PBEsol predicts that B3-type GaN with cation-site occupancies of 4.17% Li and 8.33% Ti (cell and ions relaxed to zero stress, single Ga$_{42}$Ti$_4$Li$_2$N$_{48}$ SQS cell) (remark: not checked against measurements) has an a lattice parameter of 4.508 Å.

r2SCAN+rVV10 gives the reaction SiHCl* → SiCl* + H* (decomposition of an adsorbed fragment; the group's H moves to a surface Si atom that is two bonds from its site) bridging the two atoms of one dimer (Si and Si) on otherwise clean pseudomorphic Si$_{0.5}$Ge$_{0.5}$(001)-2×1 on Si (−2.0% in-plane strain) (2.36 nm² supercell) (remark: one random arrangement of the alloy) a transition-state interatomic distance of the H–Si bond made in the reaction of 1.69 Å, a d(Si–H) at the TS (bond cleaved) of 2.03 Å and a lower bound on the size of the imaginary frequency along the reaction coordinate at the TS of 730 1/cm.

DD-RSH-CAM gives an Ar interstitial in hexagonal CdSe (remark: a lower state may be missing; this method missed its lab check) an only thermodynamically stable charge state of 0.00 e.

r²SCAN gives an O atom (bonded to 3 Ga; 3.83 Å from the defect) at interstitial H (charge +1; as a hydroxyl; nearest metals Ga at 2.3 Å, Ga at 2.4 Å, In at 2.5 Å, Ga at 3.0 Å and In at 3.0 Å) in amorphous indium gallium oxide with an atomic In:Ga ratio of 1:2 (remark: not checked against measurements; a learned potential made the glass; without the cell's charged background, about 0.2 eV higher per unit of positive charge; with the core hole its sign may differ) an initial-state ΔBE(O 1s) vs. the O mean in the defect-free film of 0.37 eV and an O 1s BE shift (initial state only, same atom, defective minus pristine) of 0.02 eV.

HSE06 gives a complex of Sc replacing Hf and Sc replacing Hf in HfZrO$_4$ (Pc) (polar orthorhombic phase, Hf and Zr in alternate (001) planes, charge -1, spin 1/2, about C1 symmetry, nucleus: O with 1 Sc at 2.06 Å, 1 Zr at 2.11 Å and 1 Hf at 2.16 Å, 2.63 Å from the atom with the most spin) (remark: this charge is never the stable one) a Fermi contact hyperfine coupling a$_{iso}$ of ¹⁷O of -13.7 MHz, an electron–nuclear dipolar coupling constant T for ¹⁷O (A∥ = A$_{iso}$ + 2T) of -11.9 MHz, a quadrupolar coupling constant χ of oxygen-17 of 1.67 MHz, an electric field gradient asymmetry parameter of 0.67, a net unpaired spin inside the atomic Voronoi polyhedron of 0.068 electrons and a s contribution to the site's PAW-sphere spin magnetisation of 0.002 electrons.

RPBE//r2SCAN+rVV10 predicts that the etch step *ZnCl + HCl(g) → *ZnCl-Cl + H (on 1 S) (HCl splitting its H-Cl bond; once the site has reacted with 1 HCl) on bare ZnS(110) of the F4̄3m zinc-blende polymorph (1.22 nm² supercell) (remark: not checked against measurements) has an adsorption energy of the unreacted molecule (negative = exothermic) of -0.15 eV and an energy of reaction, separated reactants to product of 0.27 eV.

r²SCAN gives Mn impurity in cubic HfC (Fm-3m) (chemical potentials bounded by the elemental phases or spontaneous vacancy formation, competing compounds not considered) (remark: this method missed its lab check) an equilibrium activation energy Q for diffusion via C vacancies in the Hf-rich limit, measured from its lowest-energy site of 4.86 eV and a C-rich equilibrium activation enthalpy of diffusion via V_C, with its most stable site as the zero of energy of 9.20 eV.

r²SCAN gives Mg replacing Si in 4H-SiC (4H polytype, charge +1, C3v symmetry, atom: the defect's Mg, with 4 C as neighbours) an ω$_E$ (stiffest axis, all other atoms clamped) of 348 1/cm, a ν̃_E (intermediate-stiffness axis, all other atoms fixed) of 344 1/cm and a lowest vibrational wavenumber from the single-atom partial Hessian (all other atoms frozen) of 305 1/cm.

RPBE predicts that the (112)[1-10] symmetric tilt grain boundary in C11b MoSi2 (extension normal to the interface at 0 K, in-plane cell vectors frozen, 42-site bicrystal, minimum width 4.5 Å, interfaces 14 Å apart, 450 eV kinetic energy cutoff, strain relative to the solute-free bicrystal length, tensile stress positive) (remark: not fully relaxed) has a normal stress under 12% tensile strain of 13.7 GPa.

DLPNO-CCSD(T)/CBS//B3LYP-D4 plus ωB97M-V/SMD solvation with no outer waters predicts that [TaOF$_2$(OH)$_2$(H$_2$O)]⁻ + HF = [TaOF$_3$(OH)(H$_2$O)]⁻ + H$_2$O (aqueous) (remark: not checked against measurements, and ωB97M-V/SMD's mean absolute error on binding constants is 9.3 log units) has a log K at 25 °C of 9.7.

r2SCAN+rVV10 gives the reaction Ti-O + HCl → Ti-Cl + H-O of one molecule with one Ti-O bond in amorphous TiO2 (at one 2.02 Å bond picked as typical, with the attacked Ti bonded to 6 O, and the leaving O to 3 Ti at angles of 101° and 138° to the bond, in the product) (remark: a learned potential made the glass; other bonds change too; the molecule splits at another bond first; the attacked bond doesn't fully break) a Bader charge on the attacked Ti atom of 2.30 e, a Bader effective charge of the departing O atom of -1.29 e, a Bader charge of the molecule-derived Cl of -0.64 e and a partial charge (Bader) on the transferred H of 0.64 e.

transition-state theory with Eckart tunneling on CCSD(T)//ωB97X-D3(BJ) predicts that the vapor-phase conversion of PtCl2(CO) into PtH(SiCl3)Cl2(CO) via SiHCl3 oxidative addition (remark: the same calculation in ωB97M-V missed its lab check on rates; overstated, as the saddle lies below the reactants; may be far slower at low pressure; another path may be far faster; its basis overbinds saddles with such heavy atoms, so the barrier is probably too low) has a log10 of the high-pressure-limit rate constant (cm³ molecule⁻¹ s⁻¹) at 100 °C of -11.3, a log10 of the high-pressure-limit rate constant (cm³ molecule⁻¹ s⁻¹) at 200 °C of -12.3, a log10 of the high-pressure-limit rate constant (cm³ molecule⁻¹ s⁻¹) at 300 °C of -12.8 and a log10 of the high-pressure-limit rate constant (cm³ molecule⁻¹ s⁻¹) at 400 °C of -13.2.

ωB97X-D3(BJ) predicts that TS(Ru(PF$_3$)$_4$ + CH$_4$ → RuH(CH$_3$)(PF$_3$)$_4$, gas-phase oxidative addition) (S = 0 pathway) has a d(C–H) of the breaking bond of 1.48 Å, an order of the breaking carbon-hydrogen bond from Mayer analysis of 0.36, a Ru···C separation in the nascent bond of 2.31 Å, a Mayer bond order between the bond-forming Ru and C atoms of 0.61, a Ru···H separation in the nascent bond of 1.64 Å and a Mayer bond order between the bond-forming Ru and H atoms of 0.60.

HSE06-D3(BJ)//r2SCAN+rVV10 predicts that the reaction O-H* + SiMe4 → O-SiMe3* + CH4 (first ligand exchange) on a-SiO$_2$ (4.1 OH/nm²) (cell area 1.45 nm²) (remark: one patch of a glass that a learned potential made; the reference surface relaxed to a lower form) has a calculated energy gap of the unreacted thin slab including surface states of 7.28 eV, a slab HOMO energy vs. vacuum before reaction of -8.87 eV, a lowest unoccupied energy level of the starting slab with respect to vacuum of -1.59 eV, a calculated thin-slab band gap including surface states after the reaction and removal of any gaseous product of 6.89 eV, an ε$_{HOMO}$ of the product slab relative to the vacuum level after removal of any volatile product of -8.25 eV and a position of the reacted slab's lowest empty electronic state relative to E$_{vac}$ after release of any product gas of -1.36 eV.

r²SCAN predicts that a complex of La replacing Al and C replacing Al in α-Al$_2$O$_3$ (R-3c) (charge +2, C1 symmetry, atom: the defect's C, with 3 O as neighbours) has a maximum eigenvalue of the atom's 3×3 on-site Hessian block (all other atoms frozen) of 70.6 eV/Å², a middle eigenvalue of the on-site force-constant matrix with all other atoms held fixed of 67.2 eV/Å² and a smallest eigenvalue of the on-site force-constant matrix with all other atoms held fixed of 23.3 eV/Å².

transition-state theory on PBEsol gives a single Cu adatom at an A step (with a square microfacet) of Pd(111) (remark: the same calculation in r2SCAN+rVV10 missed its lab check on barriers; only a scale, as the barrier is under 3 kT) an adatom jump rate per path on the terrace at 250 °C of 1.4e+11 s⁻¹ and an adatom jump rate per path on the terrace at 400 °C of 2.6e+11 s⁻¹.